{"formula": "InGaZnO4 (amorphous, quench rate = 3 K/ps)", "case": "O atom (bonded to 2 In and 1 Zn; 3.00 Å from the defect) at an O vacancy holding two H (charge +2; as one H on metal and a hydroxyl; the missing O was bonded to 1 In, 1 Ga and 2 Zn; nearest metals Ga at 1.9 Å, Zn at 2.1 Å, Zn at 2.5 Å, In at 2.6 Å and Ga at 3.5 Å)", "xc": "LAK on r2SCAN geometries", "remark": "such values missed their lab check; a learned potential made the glass; includes a lasting rearrangement of the glass", "¹⁷O QCC (C_Q) [MHz]": 5.32}